Task: estimate the DFT (PBE) result for AlGaN2 (space group P3m1) (-0.5% uniaxial strain along [1-100]).
Answer: hole mass (harmonic mean over directions) 0.640 m_e, energy relative to the unstrained cell 0.246 meV/atom and uniaxial stress, positive in tension -1.484 GPa

Q: What does DFT (PBEsol) give for WNbCSi (space group R3m) (+3.6% biaxial strain in the (0001) plane, other dimensions held)?
A: The calculated band gap is 0.00 eV.

Q: What does GLLB-SC give for NaAuRe₂O₈ (space group I-4)?
A: The calculated band gap is 2.68 eV.

Task: estimate the PBE+D3(BJ) result for GaBP2 (space group P3m1) (+1.6% biaxial strain in the (0001) plane).
Answer: hole mass (harmonic mean over directions) 0.321 m_e, energy relative to the unstrained cell 5.681 meV/atom and mean in-plane stress, positive in tension 3.660 GPa

Task: estimate the non-SCC DFTB+LJ (tight binding) result for a 2D sheet of MoS₂ (biaxial in-plane strain ε = +3.6%).
Answer: lowest optical phonon at the zone centre (negative if imaginary) 475.7 cm⁻¹

Q: What does DFT (PBE) give for CsPbCl3 (space group Amm2)?
A: The energy relative to the Pm-3m structure is -9.88 meV/atom.

Task: estimate the r2SCAN+D4 result for In₅AlAs₆ (space group Cm).
Answer: calculated smallest direct gap 0.401 eV

Task: estimate the DFT (PBEsol) result for HfNF (space group F-43m) (-3.6% uniaxial strain along [111], other dimensions held).
Answer: energy relative to the unstrained cell 14.42 meV/atom and uniaxial stress, positive in tension -11.91 GPa

Experiment gives Au (Fm-3m) a shear modulus of 28 GPa (hard), a Young's modulus of 80 GPa (fcc, 298 K), a C11 of 192.3 GPa (fcc, 298 K), a C12 of 163 GPa (fcc, 298 K) and a C44 of 41.5 GPa (fcc, single crystal, 298 K).
Task: estimate the SevenNet-l3i5 (machine-learned potential) result for Au.
Answer: shear modulus (Hill average) 9.85 GPa, Young's modulus (Hill average) 28.87 GPa, elastic constant C11 154.2 GPa, elastic constant C12 131.5 GPa and elastic constant C44 8.96 GPa

Task: estimate the DFT (PBE) result for Na₂Mn₂AsP (space group P4mm) (remark: not the ground state).
Answer: formation energy -0.38 eV per atom

Task: estimate the PET-OMat-S (machine-learned potential) result for B₃N₂P (space group P3m1).
Answer: lowest optical phonon at the zone centre (negative if imaginary) 165.9 cm⁻¹

Q: What does DFT (PBEsol) give for Al₃PAs₂ (space group I-4m2) (under uniaxial strain of +0.75% in the [100] direction)?
A: The calculated band gap is 1.29 eV.

Q: What does DFT (PBE) give for HfZr₃N₄ (space group P-3m1) (P = 12 GPa)?
A: The density of states within about 0.4 eV of the Fermi level is 0.249 states/eV per atom.

Task: estimate the PET-OMat-S (machine-learned potential) result for NbWMo₂ (space group Cmm2) (under uniaxial strain of +1.5% in the [100] direction).
Answer: volume 16.6 Å³ per atom

Q: What does HSE06@PBE give for InGa₅N₆ (space group P3m1) (biaxially strained by -1.5% in the (0001) plane)?
A: The calculated band gap is 1.89 eV.

Task: estimate the PBE0 result for HfTi₃O₈ (space group Cm) (biaxially strained by +2% in the (100) plane).
Answer: calculated smallest direct gap 4.704 eV

As measured, unstrained AlP (F-43m) has a band gap of 2.45 eV (300 K).
Q: What does GW (G₀W₀@PBE) give for zinc-blende AlP (biaxially strained by +1% in the (001) plane)?
A: The calculated band gap is 2.19 eV.

Q: What does r2SCAN meta-GGA give for MgHg₇S₆Se₂ (space group P3m1) (remark: doubtful)?
A: The formation energy is -0.38 eV per atom.

Task: estimate the DFT (PBE) result for Ni₆Au₆Ga₃Al (space group P-6m2).
Answer: formation energy -0.10 eV per atom

Task: estimate the DFT (PBE) result for Na2MnSnTe4 (space group Cm) (+5.4% shear strain between [010] and [100]).
Answer: calculated band gap 0.00 eV

Task: estimate the DFT (PBE) result for RbCuTiN2 (space group P-4m2).
Answer: hole mass (harmonic mean over directions) 1.446 m_e

Task: estimate the mBJ result for CSiO4 (space group Cmmm).
Answer: mean electron effective mass 0.45 electron masses

Task: estimate the EAM (force field) result for CoNi₄Al₅ (space group P4/mmm) (uniaxially strained by +1% along [100], zero transverse strain).
Answer: energy relative to the unstrained cell 0.710 meV/atom and uniaxial stress, positive in tension 1.976 GPa

Q: What does DFT (PBE) give for La₂Lu₂Si₃ (space group P-6m2) (P = 1.5 GPa)?
A: The lattice constant a is 4.633 Å, the lattice constant c is 11.21 Å, the density is 5.675 g/cm³ and the mean distance to the nearest neighbour is 2.736 Å.